First-principles data

Experiment gives unstrained ZnMoO4 (wolframite, P2/c) a band gap of 3.22 eV. Calculations on ZnMoO4 (space group P21/c) (-1.5% biaxial strain in the (001) plane) with r²SCAN+D3(BJ) yield a calculated band gap of 4.64 eV.